GeSe₂ (space group No. 43) was studied in HSE06+D3, where its total magnetic moment per atom equals 0.0 Bohr magnetons per atom.